Simulation summary

Calculations on the (O_i + Ti_Si) complex in 4H-carborundum (P6_3mc, #186) (4H polytype, charge +1, spin 1/2, on the quasi-cubic site of Si, about Cs symmetry, nucleus: Si with 1 O at 1.69 Å and 3 C at 1.83 to 1.86 Å, 2.67 Å from the atom with the most spin) with HSE (remark: the isotropic part lacks core polarization) yield a ²⁹Si HFC Axx (principal value of smallest magnitude) of -16.1 MHz, a ²⁹Si hyperfine parameter A2 (principal values ordered by magnitude) of -16.6 MHz and a ²⁹Si principal hyperfine coupling constant of largest magnitude of -28.1 MHz. With HSE, we obtain for the (Se_Si + Pt_Si) complex in diamond cubic elemental silicon (Fd-3m, #227) (charge 0, spin 1, about C3v symmetry, nucleus: Si with 4 Si at 2.36 Å, 5.94 Å from the atom with the most spin, mean of 6 alike) (remark: the ground state is unsure; sensitive to the k-mesh; rough, as it's sensitive to the k-mesh; the isotropic part lacks core polarization) a ²⁹Si HFC Axx (principal value of smallest magnitude) of -16.4 MHz, a ²⁹Si hyperfine parameter A2 (principal values ordered by magnitude) of -16.8 MHz and a ²⁹Si principal hyperfine coupling constant of largest magnitude of -23.1 MHz. With HSE, we obtain for the Fe_Hf defect in hafnon (hafnium orthosilicate) (charge -2, spin 2, about D2d symmetry, nucleus: Si with 4 O at 1.60 to 1.64 Å, 2.99 Å from the atom with the most spin, mean of 2 alike) (remark: the isotropic part lacks core polarization) a ²⁹Si HFC Axx (principal value of smallest magnitude) of 0.77 MHz, a ²⁹Si hyperfine parameter A2 (principal values ordered by magnitude) of -0.81 MHz and a ²⁹Si principal hyperfine coupling constant of largest magnitude of 0.98 MHz. Calculations on the (V_O + Si_Al) complex in θ-aluminium oxide (charge 0, spin 1/2, on the Al site with 4 O at a mean 1.77 Å and the O site with 3 Al at a mean 1.79 Å, about C1 symmetry, nucleus: Si with 3 O at 1.70 to 1.75 Å and 1 Al at 2.45 Å, part of the defect, 3.27 Å from the atom with the most spin) with HSE (remark: the isotropic part lacks core polarization) yield a ²⁹Si HFC Axx (principal value of smallest magnitude) of -366 MHz, a ²⁹Si hyperfine parameter A2 (principal values ordered by magnitude) of -381 MHz and a ²⁹Si principal hyperfine coupling constant of largest magnitude of -441 MHz. Calculations on interstitial Rh in beta-Si3N4 (P63/m) (charge +2, spin 1/2, about Ci symmetry, nucleus: Si with 4 N at 1.72 to 1.80 Å, 3.45 Å from the atom with the most spin, mean of 2 alike) with HSE (remark: the isotropic part lacks core polarization) yield a ²⁹Si HFC Axx (principal value of smallest magnitude) of 0.58 MHz, a ²⁹Si hyperfine parameter A2 (principal values ordered by magnitude) of 1.45 MHz and a ²⁹Si principal hyperfine coupling constant of largest magnitude of 1.50 MHz. With HSE, we obtain for the (Y_Ge + Si_Ge) complex in α-quartz germanium oxide (P3_121, #152) (charge 0, spin 1/2, about C1 symmetry, nucleus: Si with 4 O at 1.58 to 1.64 Å, part of the defect, 3.66 Å from the atom with the most spin) (remark: a lower, rearranged state exists; the isotropic part lacks core polarization) a ²⁹Si HFC Axx (principal value of smallest magnitude) of -0.20 MHz, a ²⁹Si hyperfine parameter A2 (principal values ordered by magnitude) of 0.69 MHz and a ²⁹Si principal hyperfine coupling constant of largest magnitude of 0.71 MHz. Calculations on the (Si_Hf + Ga_Hf) complex in ordered Hf0.5Zr0.5O2 (Pc, #7) (polar orthorhombic phase, Hf and Zr in alternate (001) planes, charge 0, spin 1/2, about C1 symmetry, nucleus: Si with 6 O at 1.74 to 1.91 Å, part of the defect, 1.74 Å from the atom with the most spin) with HSE (remark: a lower, rearranged state exists; the isotropic part lacks core polarization) yield a ²⁹Si HFC Axx (principal value of smallest magnitude) of 32.2 MHz, a ²⁹Si hyperfine parameter A2 (principal values ordered by magnitude) of 34.3 MHz and a ²⁹Si principal hyperfine coupling constant of largest magnitude of 35.4 MHz. Calculations on substitutional vanadium on the Si site in sinoite (disilicon dinitride oxide) (charge -2, spin 3/2, about C1 symmetry, nucleus: Si with 1 O at 1.64 Å and 3 N at 1.65 to 1.75 Å, 3.06 Å from the atom with the most spin) with HSE (remark: the isotropic part lacks core polarization) yield a ²⁹Si HFC Axx (principal value of smallest magnitude) of -7.46 MHz, a ²⁹Si hyperfine parameter A2 (principal values ordered by magnitude) of -7.57 MHz and a ²⁹Si principal hyperfine coupling constant of largest magnitude of -9.10 MHz.